DFT results

| Compound | Space group | Method | Remark | Net moment [μB/atom] |
|---|---|---|---|---|
| MgRhPdH5 | P4mm | r²SCAN | - | 0.00 |
| Cs2Mn3Br8 | P-3m1 | r²SCAN+U | the magnetic order is undecided | 0.38 |
| Ti5NbCo2 | P-4m2, no. 115 | GGA-PBE | - | 0.00 |
| BaAuI | Pnma | r²SCAN+rVV10 | - | 0.00 |
| Ba2NiWO6 | R-3m | r²SCAN | - | 0.20 |
| AcAlSi2 | P-3m1, no. 164 | r²SCAN | - | 0.00 |
| Li3TiCl6 | P2/m, no. 10 | r²SCAN | - | 0.00 |
| NaV2O4 | I41/amd, no. 141 | r²SCAN | - | 0.43 |
| Bi2Te | P-3m1, no. 164 | GGA-PBE | - | 0.00 |
| LaAuBi2 | P4/nmm, no. 129 | r²SCAN+rVV10 | - | 0.00 |
| SnBr2 | Pmn21, no. 31 | r²SCAN | - | 0.00 |
| Mn3CoGa | P213, no. 198 | r²SCAN | the magnetic order is undecided | 0.00 |
| CuUO4 | P21/c, no. 14 | r²SCAN+U | - | 0.00 |
| NaCuF4 | Cmc21, no. 36 | r²SCAN+rVV10 | - | 0.00 |
| ScCrF5 | C2/m | r²SCAN+U+rVV10 | the magnetic order is undecided | 0.57 |
| Li3LuF6 | R-3, no. 148 | r²SCAN | - | 0.00 |